antipolar HfO₂ (orthorhombic, Pbca, No. 61) with an overall Si cation-site occupancy of 6.25% and dopants filling consecutive cation planes in sequence parallel to the polar phase's ac plane, no external stress, supercell composition Hf₃₀Si₂O₆₄; r²SCAN+rVV10; effective number of nearest neighbors of Si 4.8; d_mean(Si), bond length 1.766 Å; effective number of nearest neighbors of Hf 6.8; d_mean(Hf), bond length 2.129 Å; effective number of nearest neighbors of O 3.2; d_mean(O), bond length 2.086 Å